Calculated properties

Calculations on the (100) surface of HoWB4 (space group Pbam) (ending in B (out of HoWB) over B, HoW (out of HoWB) and B) with r²SCAN (remark: 4f levels left out) yield a tensile surface stress averaged over directions of 1.2 N/m.
Calculations on the (10-2) surface of BiScS3 (space group P21/m) (ending in S (out of ScS) over BiS, Sc (out of ScS) and S, from the bulk band edges) with HSE yield an electron affinity of 4.53 eV.
Calculations on a random solid solution of BaSn0.5Zr0.5(PO4)2 (space group No. 12) with r²SCAN yield a volume of 14.6 Å³ per atom.
Calculations on a random solid solution of SnTe1−xAsx (x = 0.267) (space group No. 225) with r2SCAN+rVV10 yield a volume of 29.2 Å³ per atom.